First-principles data

Sn$_2$Lu (021) surface (Cmcm, orthorhombic), terminated by Sn over Sn and Lu; r2SCAN; work function 4.38 eV
BaS$_3$ (barium trisulfide) (P$\bar{4}$2$_1$m, tetragonal), F$_{S}$ center, Wyckoff site 4e at 0.18, 0.68, 0.48, growth conditions giving the lowest defect formation energy; r²SCAN+rVV10 with HSE06 band edges; formation energy with Fermi level in mid gap 1.06 eV
δ-GaSe (P63mc), F on Se's site, site 2a at 0 0 0.36, in the growth that favours it most; r²SCAN+rVV10 with HSE06 band edges; formation energy with Fermi level in mid gap 1.66 eV
parawollastonite (CaSiO3) (P21/c), P on Si's site, site 4e at 0.23 0.16 0.91; DD-RSH-CAM; transition level above valence band (+1/-1) 7.17 eV; transition level below conduction band (+1/-1) 1.95 eV
IrY$_3$ (001) surface (Pnma, orthorhombic), terminated by Ir over Y; r2SCAN; outer atoms move out from slab middle (Ir) -0.69 Å
GaInAs$_2$, interstitial Cl diffusion, ordered zinc-blende, q = -1; r2SCAN (remark: The lowest form's or the saddle's largest moves, in the smaller cell and then in HSE06, add up to over 0.8 Å, so HSE06's value is less sure; not checked against measurements); migration barrier (within the (0 0 1) plane) 0.49 eV
WMg$_3$O$_6$ (R$\bar{3}$, rhombohedral), N$_{O}$ center, crystallographic site 18f, atomic coordinates (0.02, 0.19, 0.89); r²SCAN with HSE06 band edges (remark: further charges may be stable); zero phonon line (electron capture at charge 0) 3.04 eV; relaxation energy (electron capture at charge 0) 1.46 eV; mean phonon energy (electron capture at charge 0) 64 meV; lower bound on the Huang Rhys factor (electron capture at charge 0) 22.7; classical barrier to nonradiative capture (electron capture at charge 0) 0.42 eV; emission peak if radiative (electron capture at charge 0) 1.58 eV
PKU-5 (Al4B6O15), (10-10) surface, ending in O over B (out of BO2), O, BO (out of B4O4) and O, from the bulk band edges; HSE06; electron affinity 1.68 eV